First-principles data

Ru(0001), with a quarter layer of O in hcp hollows (2×2), Si atom (bonded to 3 H and N; Si-N 1.74 Å; one of 2 alike) of intact adsorbed trisilylamine, coverage 0.99 per nm² by RPBE ΔSCF on r2SCAN+rVV10 geometries (remark: not checked against measurements; at best metastable, as a reacted form is lower) → core-level Si 2p3/2 binding-energy shift (relative to Si bonded to 3 H and N in gaseous SiH3(NSi2H6), after adding the adsorbate-free surface's work function) -0.98 eV
amorphous SiO2 with 4.1 OH per nm², Si atom (in H3OSi; bonded to 2 H and O, and to O of the surface) of the adsorbed product of the step O-SiH2I* + H2O → O-SiH2(OH)* + HI (earlier: SiH2I2 binds at O-H and loses I as HI), coverage 0.69 per nm² by HSE06 ΔSCF on r2SCAN+rVV10 geometries (remark: not checked against measurements; one small patch, and a learned potential made the glass; the surface is metastable, as it has a lower form; the product may have lower forms) → core-level Si 2p3/2 binding-energy shift (relative to Si bonded to 2 H and 2 I in gaseous SiH2I2) -0.14 eV